Computed values

Within revTPSS, MoPSb (Cmc21) is found to have a density of states within about 0.2 eV of the Fermi level of 0.216 states/eV per atom.